Calculated properties

SrPtSn2Si (I4mm, No. 107), constrained to the BaPtSn2Si lattice / HSE / density of electronic states g(E) within roughly 0.2 eV on either side of the Fermi level 0.236 states/eV per atom
K2GeCl6 (I4/m, No. 87), +1.5% shear deformation between [100] and [001] / N12 / average electronic part of the relative permittivity 2.845 / mean long-wavelength refractive index 1.687
Sr2Ni2Ru2Si3Ge (C2, No. 5), (001) plane strained biaxially by +1.5%, remaining dimensions unchanged / GGA-PBEsol / calculated E_gap 0.0 eV
MnPtNi4 (Cmmm, No. 65) / r²SCAN (remark: without LO-TO splitting) / ω_max(Γ) 265 cm⁻¹
γ-GaSe (R3m) / rev-vdW-DF2 / formation enthalpy -0.6 eV/atom [measured: GaSe (phase not stated): formation enthalpy = -146.4 kJ/mol (298 K)]
In5PSb4 (Imm2, No. 44) / PET-MAD-S 1.6 (machine-learned potential) / Θ_D (elastic) 206.1 K
C15 ZrCo2 (Fd-3m, No. 227), uniaxially strained by -0.8% along [001] / TM / density of electronic states g(E) within roughly 0.2 eV on either side of the Fermi level 1.253 states/eV per atom / energy difference ΔE with respect to the unstrained lattice 0.593 meV per atom / tension-positive uniaxial stress -1.772 GPa
BaSrTa2N2S4 (I4mm) / HSE / calculated direct gap E_g,dir 0.719 eV
Ta3Ru (Fm-3m, No. 225) / HSEsol / calculated E_gap 0.0 eV
Fe2Ga2S5 (P-3m1), +2.4% uniaxial strain along [11-20], other dimensions held / rMS-RPBEl (remark: not the ground state) / total magnetic moment per atom 0.9 Bohr magnetons per atom
Ru2CuAl (P4mm, No. 99), constrained to the Ag2CuAl lattice / GGA-PBEsol / in-plane ρλ product 28.82 10⁻¹⁶ Ω m² / ρ_0λ along c 70.93 10⁻¹⁶ Ω m²
WRh (Pmma), +2.4% biaxial strain in the (010) plane / r²SCAN / lowest optical phonon frequency at Γ (imaginary shown as negative) 58.76 cm⁻¹
CaTl2SiSe4 (I-42m) / r²SCAN / reciprocal of the direction-averaged inverse hole effective mass 0.638 mₑ
RbAgTl2BrCl3 (Pm, No. 6) / RS-DDH / calculated E_gap 4.6 eV
Ag2ZnPbS4 (I-4, No. 82), (001)-plane biaxial strain: -1.5% / HSE / cell volume per atom 24 Å³/atom
Sc3Pb (P63/mmc) / DFT-LDA / density of electronic states g(E) within roughly 0.2 eV on either side of the Fermi level 2.000 states/eV per atom
CsTlLi2Sn2S4 (Cm) / GGA-PBEsol / cell volume per atom 26 Å³/atom
PbLaS2F (P4/nmm, No. 129) / HISS+SOC / cell volume per atom 24 Å³/atom
Ba2OsBiO6 (R-3, No. 148) / r²SCAN (remark: not the ground state; without LO-TO splitting) / ω_max(Γ) 733 cm⁻¹
CaTe (P63/mmc), +1% uniaxial strain along [1-100] / r²SCAN / a-axis lattice constant 4.490 Å / lattice parameter c 7.636 Å / ρ_calc 4.205 g cm⁻³ / mean NN distance 3.209 Å / d_min(Te–first shell) 3.209 Å / longest Te bond length in the first coordination shell 3.219 Å [measured: unstrained CaTe (B1, Fm-3m): density = 4.33 g/cm³]
Ta3MoSi2 (Cmmm, No. 65) / PET-OMAD-S (machine-learned potential) / lowest optical phonon frequency at Γ (imaginary shown as negative) 91.05 cm⁻¹
Cu2InBTe4 (I-4) / r²SCAN+SOC / calculated E_gap 0.9 eV
scheelite ScVO4, (110)-plane biaxial strain: +2% / GGA-PBEsol / ε_s 25
LaRhZnGe2 (I-4m2, No. 119) / r²SCAN / cell volume per atom 19 Å³/atom